| compound | system | theory | remark | result |
|---|---|---|---|---|
| non-crystalline In-Ga oxide of metal composition In:Ga = 3:1 | O atom (bonded to 3 In and 1 Ga; 2.80 Å from the defect) at an O vacancy holding one H (charge -1; as H on metal; the missing O was bonded to 1 In and 2 Ga; nearest metals Ga at 1.7 Å, Ga at 1.9 Å, In at 2.0 Å, In at 3.2 Å and Ga at 3.2 Å) | LAK on r2SCAN geometries | such values missed their lab check; a learned potential made the glass; it may ionize in a larger cell; metals trap two of the electrons, and in HSE06 such forms are almost never as stable as charge +1 | C_Q(¹⁷O) -1.36 MHz |
| amorphous InGaZnO_x (In/Ga/Zn molar ratio 1/3/6) | O atom (bonded to 1 Ga and 3 Zn; 3.01 Å from the defect) at interstitial H (charge -1; as H on metal; nearest metals Zn at 1.6 Å, Zn at 1.7 Å, Zn at 2.7 Å, Zn at 3.0 Å and Zn at 3.0 Å) | DFT (r2SCAN) | such values missed their lab check; a learned potential made the glass; usually not the lowest form at this charge | C_Q(¹⁷O) -2.75 MHz; asymmetry parameter η of the electric field gradient tensor 0.30 |
| amorphous InGaZnO_x (In/Ga/Zn molar ratio 3/1/1) | O atom (bonded to 2 In and 1 Ga; 3.95 Å from the defect) at an O vacancy holding two H (charge +2; as one H on metal and a hydroxyl; the missing O was bonded to 3 In and 1 Ga; nearest metals Ga at 1.7 Å, In at 2.3 Å, In at 2.6 Å, In at 2.9 Å and In at 3.3 Å) | LAK on r2SCAN geometries | such values missed their lab check; a learned potential made the glass | C_Q(¹⁷O) 4.84 MHz |
| amorphous Ga2O3 | O atom (bonded to 3 Ga; 2.41 Å from the defect) at an O vacancy (charge 0; the missing O was bonded to 4 Ga; nearest metals Ga at 1.4 Å, Ga at 2.0 Å, Ga at 2.1 Å, Ga at 2.2 Å and Ga at 3.4 Å) | LAK on r2SCAN geometries | such values missed their lab check; a learned potential made the glass | C_Q(¹⁷O) 5.35 MHz |
| amorphous In-Ga-Zn oxide (In:Ga:Zn = 2:3:1) | O atom (bonded to 1 In and 2 Ga; 2.57 Å from the defect) at interstitial H (charge -1; as a hydroxyl; nearest metals Ga at 2.5 Å, Ga at 2.7 Å, In at 2.8 Å, In at 3.0 Å and Ga at 3.2 Å) | HSE06 on r2SCAN geometries | such values missed their lab check; a learned potential made the glass; it may ionize in a larger cell; metals trap two of the electrons, and in HSE06 such forms are almost never as stable as charge +1; the sign means little, as η is near 1 | C_Q(¹⁷O) 5.38 MHz |
| amorphous InGaZnO₄ with a low mass density of 5.53 g cm⁻³ | O atom (bonded to 1 In, 1 Ga and 2 Zn; 3.15 Å from the defect) at interstitial H (charge +1; as a hydroxyl; nearest metals In at 2.6 Å, In at 2.6 Å, Zn at 2.8 Å, Ga at 3.0 Å and Ga at 3.0 Å) | DFT (r2SCAN) | such values missed their lab check; a learned potential made the glass | C_Q(¹⁷O) -2.22 MHz; asymmetry parameter η of the electric field gradient tensor 0.55 |
| amorphous InGaZnO_x (In/Ga/Zn molar ratio 3/1/2) | O atom (bonded to 2 In and 1 Zn; to 1 In, 1 Ga and 1 Zn without the defect; 2.08 Å from the defect) at interstitial H (charge -1; as a hydroxyl; nearest metals Ga at 2.3 Å, In at 2.7 Å, In at 2.7 Å, Zn at 3.1 Å and In at 3.2 Å) | DFT (r2SCAN) | such values missed their lab check; a learned potential made the glass; metals trap two of the electrons, and in HSE06 such forms are almost never as stable as charge +1; includes a lasting rearrangement of the glass | C_Q(¹⁷O) 4.43 MHz; asymmetry parameter η of the electric field gradient tensor 0.41 |
| amorphous In2O3 | O atom (bonded to 3 In at 2.05 to 2.09 Å) (the higher in coupling of 2 such), defect-free, quenched sample 2 | r2SCAN with semicore states | such values missed their lab check; a learned potential made the glass | C_Q(¹⁷O) 5.88 MHz |
| amorphous In-Ga-Zn oxide (In:Ga:Zn = 4:2:3) | O atom (neighbours Ga at 1.87 Å (which has 4 O), Ga at 1.90 Å (4 O), In at 2.23 Å (5 O), In at 2.62 Å (5 O); 2.4 Å from the defect) at an O vacancy holding one H (charge +1; as H on metal; the missing O was bonded to 3 In; nearest metals In at 2.0 Å, In at 2.2 Å, In at 2.2 Å, Ga at 3.0 Å and Zn at 3.1 Å) | LAK on r2SCAN geometries | such values missed their lab check; a learned potential made the glass | C_Q(¹⁷O) 2.89 MHz; asymmetry parameter η of the electric field gradient tensor 0.71 |
| amorphous InGaZnO_x (In/Ga/Zn molar ratio 1/3/2) | O atom (bonded to 3 Ga; to 1 In and 2 Ga without the defect; 3.36 Å from the defect) at an O vacancy (charge +2; the missing O was bonded to 1 In, 1 Ga and 1 Zn; nearest metals In at 2.4 Å, Zn at 2.4 Å, Ga at 3.2 Å, Ga at 3.3 Å and In at 3.4 Å) | LAK on r2SCAN geometries | such values missed their lab check; a learned potential made the glass; includes a lasting rearrangement of the glass; the sign means little, as η is near 1 | C_Q(¹⁷O) 5.20 MHz |
| non-crystalline Ga-Zn oxide of metal composition Ga:Zn = 1:2 | O atom (bonded to 1 Ga and 3 Zn; 3.73 Å from the defect) at interstitial H (charge -1; as a hydroxyl; nearest metals Zn at 2.4 Å, Ga at 2.4 Å, Zn at 2.4 Å, Zn at 2.7 Å and Zn at 2.7 Å) | HSE06 on r2SCAN geometries | such values missed their lab check; a learned potential made the glass; metals trap two of the electrons, and in HSE06 such forms are almost never as stable as charge +1; the sign means little, as η is near 1 | C_Q(¹⁷O) -2.60 MHz |
| non-crystalline Ga-Zn oxide of metal composition Ga:Zn = 1:1 | O atom (bonded to 3 Ga; 2.60 Å from the defect) at interstitial H (charge -1; as H on metal; nearest metals Zn at 1.7 Å, Zn at 1.8 Å, Ga at 2.5 Å, Zn at 3.1 Å and Ga at 3.3 Å) | HSE06 on r2SCAN geometries | such values missed their lab check; a learned potential made the glass; usually not the lowest form at this charge | C_Q(¹⁷O) 6.34 MHz |
| non-crystalline In-Ga oxide of metal composition In:Ga = 1:1 | O atom (bonded to 1 In and 2 Ga; to 2 In and 1 Ga without the defect; 2.98 Å from the defect) at an O vacancy holding one H (charge +1; as H on metal; the missing O was bonded to 1 In and 2 Ga; nearest metals Ga at 1.8 Å, Ga at 2.2 Å, In at 2.5 Å, Ga at 2.8 Å and In at 3.6 Å) | DFT (r2SCAN) | such values missed their lab check; a learned potential made the glass | C_Q(¹⁷O) 4.39 MHz; asymmetry parameter η of the electric field gradient tensor 0.25 |
| amorphous InGaZnO_x (In/Ga/Zn molar ratio 2/1/1) | O atom (bonded to 3 In and 1 Zn; 3.83 Å from the defect) at interstitial H (charge +1; as a hydroxyl; nearest metals Ga at 2.5 Å, Zn at 2.6 Å, In at 2.7 Å, Zn at 2.8 Å and In at 3.0 Å) | HSE06 on r2SCAN geometries | such values missed their lab check; a learned potential made the glass; includes a lasting rearrangement of the glass; the sign means little, as η is near 1 | C_Q(¹⁷O) 1.75 MHz |
| amorphous InGaZnO_x (In/Ga/Zn molar ratio 3/2/1) | O atom (bonded to 3 In and 1 Zn; 3.39 Å from the defect) at an O vacancy holding one H (charge +1; as H on metal; the missing O was bonded to 2 In and 2 Ga; nearest metals Ga at 2.1 Å, In at 2.2 Å, In at 2.2 Å, Ga at 2.4 Å and In at 3.5 Å) | DFT (r2SCAN) | such values missed their lab check; a learned potential made the glass | C_Q(¹⁷O) 3.80 MHz; asymmetry parameter η of the electric field gradient tensor 0.65 |
| amorphous In-Ga-Zn oxide (In:Ga:Zn = 5:1:6) | O atom (bonded to 1 In and 3 Zn; 2.94 Å from the defect) at an O vacancy holding one H (charge -1; as H on metal; the missing O was bonded to 2 In and 2 Zn; nearest metals Zn at 1.8 Å, In at 2.0 Å, Zn at 2.3 Å, In at 2.7 Å and In at 3.7 Å) | HSE06 on r2SCAN geometries | such values missed their lab check; a learned potential made the glass; it may ionize in a larger cell; metals trap two of the electrons, and in HSE06 such forms are almost never as stable as charge +1 | C_Q(¹⁷O) -2.09 MHz |
| amorphous InGaZnO_x (In/Ga/Zn molar ratio 2/2/1) | O atom (bonded to 3 In and 1 Zn; 2.89 Å from the defect) at interstitial H (charge +1; as a hydroxyl; nearest metals Zn at 2.5 Å, Zn at 2.7 Å, Ga at 2.8 Å, In at 2.8 Å and In at 2.9 Å) | HSE06 on r2SCAN geometries | such values missed their lab check; a learned potential made the glass | C_Q(¹⁷O) 1.63 MHz |
| amorphous InGaZnO_x (In/Ga/Zn molar ratio 2/1/2) | O atom (bonded to 1 In and 2 Ga; to 2 In and 2 Ga without the defect; 3.32 Å from the defect) at an O vacancy (charge +2; the missing O was bonded to 2 In, 1 Ga and 1 Zn; nearest metals Zn at 1.9 Å, Ga at 2.0 Å, In at 2.4 Å, In at 2.6 Å and Ga at 3.3 Å) | DFT (r2SCAN) | such values missed their lab check; a learned potential made the glass | C_Q(¹⁷O) 4.57 MHz; asymmetry parameter η of the electric field gradient tensor 0.64 |
| non-crystalline In-Ga oxide of metal composition In:Ga = 2:1 | O atom (bonded to 2 In and 1 Ga; 3.71 Å from the defect) at an O vacancy holding one H (charge +1; as H on metal; the missing O was bonded to 3 In and 1 Ga; nearest metals In at 2.1 Å, Ga at 2.1 Å, In at 2.4 Å, In at 2.6 Å and In at 3.3 Å) | HSE06 on r2SCAN geometries | such values missed their lab check; a learned potential made the glass | C_Q(¹⁷O) 5.38 MHz |
| non-crystalline In-Zn oxide of metal composition In:Zn = 1:1 | O atom (bonded to 4 In at 2.10 to 2.22 Å), defect-free, quenched sample 1 | LAK on r2SCAN geometries | such values missed their lab check; a learned potential made the glass | C_Q(¹⁷O) -1.52 MHz |
| amorphous InGaZnO_x (In/Ga/Zn molar ratio 1/1/2) | O atom (neighbours Zn at 1.88 Å (which has 3 O), Zn at 1.93 Å (5 O), Zn at 1.94 Å (4 O); 3.32 Å from the defect) at an O vacancy (charge 0; the missing O was bonded to 2 In and 2 Zn; nearest metals Zn at 1.7 Å, In at 2.0 Å, In at 2.1 Å, Zn at 2.4 Å and In at 3.2 Å) | LAK on r2SCAN geometries | such values missed their lab check; a learned potential made the glass | C_Q(¹⁷O) 3.60 MHz; asymmetry parameter η of the electric field gradient tensor 0.42 |
| non-crystalline In-Zn oxide of metal composition In:Zn = 1:3 | O atom (bonded to 2 In and 2 Zn at 1.96 to 2.19 Å), defect-free, quenched sample 3 | DFT (r2SCAN) | such values missed their lab check; a learned potential made the glass | C_Q(¹⁷O) -1.95 MHz; asymmetry parameter η of the electric field gradient tensor 0.47 |
| non-crystalline Ga-Zn oxide of metal composition Ga:Zn = 2:1 | O atom (bonded to 1 Ga and 3 Zn; 2.60 Å from the defect) at interstitial H (charge -1; as H on metal; nearest metals Zn at 1.7 Å, Zn at 1.8 Å, Zn at 1.9 Å, Ga at 3.1 Å and Ga at 3.5 Å) | DFT (r2SCAN) | such values missed their lab check; a learned potential made the glass; usually not the lowest form at this charge; includes a lasting rearrangement of the glass | C_Q(¹⁷O) -3.55 MHz; asymmetry parameter η of the electric field gradient tensor 0.40 |
| non-crystalline In-Zn oxide of metal composition In:Zn = 5:1 | O atom (neighbours In at 2.05 Å (which has 4 O), In at 2.07 Å (5 O), In at 2.11 Å (5 O); 2.75 Å from the defect) at an O vacancy (charge 0; the missing O was bonded to 3 In; nearest metals In at 1.9 Å, In at 2.5 Å, In at 2.5 Å, In at 3.1 Å and In at 3.3 Å) | HSE06 on r2SCAN geometries | such values missed their lab check; a learned potential made the glass; it may ionize in a larger cell | C_Q(¹⁷O) 5.16 MHz; asymmetry parameter η of the electric field gradient tensor 0.17 |
| amorphous InGaZnO_x (In/Ga/Zn molar ratio 4/1/1) | O atom (bonded to 2 In and 1 Ga; 1.77 Å from the defect) at interstitial H (charge +1; as a hydroxyl; nearest metals Ga at 2.4 Å, In at 2.6 Å, In at 2.6 Å, In at 2.9 Å and Ga at 3.2 Å) | LAK on r2SCAN geometries | such values missed their lab check; a learned potential made the glass | C_Q(¹⁷O) 3.24 MHz |
| amorphous In-Ga-Zn oxide (In:Ga:Zn = 10:1:1) | O atom (bonded to 3 In and 1 Zn; 3.27 Å from the defect) at an O vacancy (charge 0; the missing O was bonded to 2 In and 1 Zn; nearest metals In at 1.7 Å, In at 1.9 Å, Zn at 2.1 Å, In at 3.4 Å and In at 3.5 Å) | DFT (r2SCAN) | such values missed their lab check; a learned potential made the glass; it may ionize in a larger cell | C_Q(¹⁷O) 2.00 MHz; asymmetry parameter η of the electric field gradient tensor 0.14 |
| non-crystalline Ga-Zn oxide of metal composition Ga:Zn = 5:1 | O atom (bonded to 4 Ga; to 3 Ga without the defect; 2.91 Å from the defect) at an O vacancy holding one H (charge -1; as H on metal; the missing O was bonded to 3 Ga; nearest metals Ga at 1.5 Å, Ga at 1.7 Å, Ga at 1.9 Å, Ga at 3.3 Å and Ga at 3.5 Å) | LAK on r2SCAN geometries | such values missed their lab check; a learned potential made the glass; metals trap two of the electrons, and in HSE06 such forms are almost never as stable as charge +1 | C_Q(¹⁷O) 3.09 MHz |
| non-crystalline In-Ga oxide of metal composition In:Ga = 1:2 | O atom (bonded to 2 In and 2 Ga; 3.29 Å from the defect) at an O vacancy holding two H (charge +2; as one H on metal and a hydroxyl; the missing O was bonded to 1 In and 2 Ga; nearest metals Ga at 1.8 Å, In at 2.1 Å, Ga at 2.2 Å, In at 3.3 Å and Ga at 3.6 Å) | HSE06 on r2SCAN geometries | such values missed their lab check; a learned potential made the glass; the structure isn't a minimum in HSE06 | C_Q(¹⁷O) -1.71 MHz |
| non-crystalline In-Zn oxide of metal composition In:Zn = 1:2 | O atom (bonded to 3 In and 1 Zn; 3.39 Å from the defect) at an O vacancy holding two H (charge 0; as two H on metals; the missing O was bonded to 4 In; nearest metals In at 2.3 Å, In at 2.6 Å, In at 2.6 Å, In at 2.8 Å and Zn at 3.0 Å) | DFT (r2SCAN) | such values missed their lab check; a learned potential made the glass | C_Q(¹⁷O) 2.31 MHz; asymmetry parameter η of the electric field gradient tensor 0.73 |
| amorphous Ga-Zn oxide (Ga:Zn = 1:5) | O atom (bonded to 1 Ga and 2 Zn; 3.39 Å from the defect) at an O vacancy (charge 0; the missing O was bonded to 2 Ga and 1 Zn; nearest metals Ga at 1.4 Å, Ga at 1.6 Å, Zn at 1.7 Å, Zn at 3.3 Å and Zn at 3.4 Å) | HSE06 on r2SCAN geometries | such values missed their lab check; a learned potential made the glass | C_Q(¹⁷O) 3.73 MHz |
| amorphous InGaZnO_x (In/Ga/Zn molar ratio 5/1/3) | O atom (bonded to 1 In and 3 Zn; 3.68 Å from the defect) at interstitial H (charge +1; as a hydroxyl; nearest metals Zn at 2.4 Å, In at 2.5 Å, In at 2.8 Å, In at 3.0 Å and In at 3.1 Å) | DFT (r2SCAN) | such values missed their lab check; a learned potential made the glass | C_Q(¹⁷O) -1.98 MHz; asymmetry parameter η of the electric field gradient tensor 0.86 |
| non-crystalline In-Zn oxide of metal composition In:Zn = 2:1 | O atom (bonded to 2 In and 1 Zn; 3.08 Å from the defect) at an O vacancy (charge 0; the missing O was bonded to 3 In; nearest metals In at 1.6 Å, In at 2.0 Å, In at 2.3 Å, In at 3.6 Å and In at 3.6 Å) | DFT (r2SCAN) | such values missed their lab check; a learned potential made the glass; it may ionize in a larger cell | C_Q(¹⁷O) 4.48 MHz; asymmetry parameter η of the electric field gradient tensor 0.60 |